DFT results

Task: estimate the r2SCAN+rVV10 result for Rb3La3PuSe8 (R-3m).
Answer: absolute local spin moment on Pu including SOC 3.98 Bohr magnetons

Q: What does r2SCAN meta-GGA give for TiTaNi (Fddd)?
A: The absolute local spin moment on Ti including SOC is 0.24 Bohr magnetons and the total m_s (with SOC) is 0.24 μB per formula unit.

Task: estimate the r2SCAN meta-GGA result for Cu10ZnFe4Sn5S20 (I-42m).
Answer: absolute local spin moment on Fe including SOC 3.22 Bohr magnetons

Q: What does r2SCAN meta-GGA give for LiPu4Tl5 (P4/mmm)?
A: The absolute local spin moment on Pu including SOC is 5.30 Bohr magnetons.

Task: estimate the r2SCAN meta-GGA result for CsCrTeO6 (P312).
Answer: absolute local spin moment on Cr including SOC 0.94 Bohr magnetons

Q: What does r2SCAN+rVV10 give for LaCe2I6 (P-1)?
A: The absolute local spin moment on La including SOC is 0.36 Bohr magnetons, the absolute local spin moment on Ce including SOC is 1.41 Bohr magnetons and the total m_s (with SOC) is 2.98 μB per formula unit.

Q: What does r2SCAN+U give for Bi2NiZrO6 (P2_1/c)?
A: The absolute local spin moment on Ni including SOC is 1.72 Bohr magnetons.

Task: estimate the r2SCAN meta-GGA result for UNiGe (Pnma).
Answer: absolute local spin moment on U including SOC 1.96 Bohr magnetons